Simulation summary

compound; space group; functional; volumetric mass density [g/cm3]; decomposition energy ΔEd (compound minus competing phases) [meV atom⁻¹]; cohesion energy [eV per atom]; electronic DOS g(EF) [per eV per atom]
Ti2VC3; Immm, orthorhombic; DFT-r2SCAN; 5.22; 22; 6.98; 0.34